RPBE run on (415̄3) twin boundary in WC-type TaN (remark: not checked against measurements; a lower structure may exist; the cut leaves faces that lie above the crystal's plain ones) finished: work of separation = 3.30 J/m²
RPBE run on O-decorated interface (7 O/nm²) between two C40 VSi₂(0001) crystals, listed from the bottom up, close-packed rows parallel (remark: the same calculation in r2SCAN missed its lab check; an idealized interface; the parted faces rebuild; a lower structure may exist) finished: work of separation (at the weakest cut) = 1.35 J/m²